compound & system & functional & remark & piezoelectric constant e33 [C/m²] & piezoelectric constant e31 [C/m²] & piezoelectric constant e32 [C/m²] & piezoelectric constant e15 [C/m²] & piezoelectric constant e24 [C/m²] \\
\hline
cation–anion codoped Pca2₁ HfO$_{2}$ (Al on 3.12% of cation sites, H on 1.56% of anion sites) & stress-free, one quasi-random Hf31AlO63H cell, single domain, axis 1 the long one and 3 along the polarization as counted from fluorite & DFT (r2SCAN) & not checked against measurements & -1.44 & -1.97 & -1.51 & -0.35 & 0.62 \\
Pr-substituted polar orthorhombic HfO$_{2}$ with Pr on 18.8% of cation sites and 4.69% of the O sites vacant to compensate it & stress-free, one quasi-random Hf26Pr6O61 cell, single domain, axis 1 the long one and 3 along the polarization as counted from fluorite & DFT (LDA) & not checked against measurements; the polar phase is strongly distorted & -0.86 & -0.66 & -0.47 & 0.12 & 0.47 \\